Q: What does RPBE on r²SCAN+rVV10 geometries give for one Re atom on free-standing monolayer 1H-MoS2 with two S vacancies, one in each face and as close as they can be (remark: the same calculation in r2SCAN+rVV10 missed its lab check)?
A: The energy of the lowest-energy site referenced to the adatom on the pristine sheet is -2.50 eV and the energy at the through-sheet saddle point with respect to an adatom on the defect-free sheet is -0.07 eV.

Task: estimate the HSE06+rVV10 on r²SCAN+rVV10 geometries result for one Re atom on free-standing nanoporous graphene with a H-terminated one-ring pore (6 C atoms removed, 6 rim atoms each bonded to one H) (remark: the same calculation in r2SCAN+rVV10 missed its lab check; a lower state that displaces an atom of the sheet isn't counted).
Answer: energy of the lowest-energy site referenced to the adatom on the pristine sheet -0.54 eV

Q: What does HSE06+rVV10 on r²SCAN+rVV10 geometries give for Re single atom on suspended monolayer h-BN containing a four-atom vacancy cluster (B + 3 nearest neighbours) (remark: the same calculation in r2SCAN+rVV10 missed its lab check; the path didn't fully converge)?
A: The energy at the through-sheet saddle point with respect to an adatom on the defect-free sheet is -3.47 eV.